Simulation summary

Q: What does rev-vdW-DF2 give for the reaction CH3* → CH2* + H* on Al/Ni-terminated NiAl(110) precovered with 8.5 CH3 per nm² (0.94 nm² cell) (remark: not checked against measurements; the layer rearranges into a higher form than its reference, and a lower one may exist)?
A: The reaction energy (each species adsorbed separately) is 0.30 eV.